Calculated properties

With DFT (r2SCAN), we obtain for PdNi3 (I4/mmm) a polycrystalline transverse sound velocity of 2.949 km/s and a θD from the mean sound velocity of 432.3 K.
Calculations on rhombohedral Ag4As2Cd (R-3m) (same cell size and shape as MgAg4As2) with DFT (r2SCAN) yield a density of electronic states g(E) within roughly 0.2 eV on either side of the Fermi level of 0.165 states/eV per atom.
Calculations on Mn2B (I4/mcm) with vdW-DF-cx yield a density of electronic states g(E) within roughly 0.2 eV on either side of the Fermi level of 0.819 states/eV per atom.
With MS0, we obtain for tetragonal Al2GeRu2Ta (I4/mmm) a density of electronic states g(E) within roughly 0.4 eV on either side of the Fermi level of 0.395 states/eV per atom.